Simulation summary

PtNi2Ga (I-4m2), at 7.5 GPa by DFT-PBEsol -> computed energy band gap 0.00 eV
InGa6P7 (I-4m2), -1% biaxial strain in the (110) plane by DFT-PBEsol -> computed energy band gap 1.24 eV
CaLaGaSi (Amm2) by DFT-PBEsol -> computed energy band gap 0.00 eV
β-PbO, +3.6% biaxial strain in the (100) plane by DFT (LDA) -> computed energy band gap 1.98 eV [expt.: unstrained PbO (massicot (β), Pbcm): band gap 2.8 eV (approximate value)]
Sc4WMn5 (P4/mmm), spins ferromagnetic by DFT-HSE06 -> computed energy band gap 0.00 eV
WRu (Pm-3m) by PBEsol+DMFT -> computed energy band gap 0.00 eV [expt.: WRu (phase not stated): band gap 0 eV (a metal, no gap)]
Ir2Ag3Cu2 (C2/m) by DFT-r2SCAN -> computed energy band gap 0.00 eV
CH3Cl3Sn (Pnma) by HSE06+D3(BJ) -> computed energy band gap 5.16 eV
La2BiAsO4Te2 (Amm2) by DFT-r2SCAN -> computed energy band gap 0.37 eV
LiTaS3 (Pnma), +1% biaxial strain in the (010) plane by DFT-HSE06 -> computed energy band gap 1.55 eV
L12 TiAl3, -3% uniaxial strain along [110], other dimensions held by DFT-HSE06 -> computed energy band gap 0.00 eV [expt.: unstrained TiAl3 (phase not stated): band gap 0 eV (metallic, no gap)]
Au3NbTe4 (P-42m) by DFT-PBEsol -> computed energy band gap 0.00 eV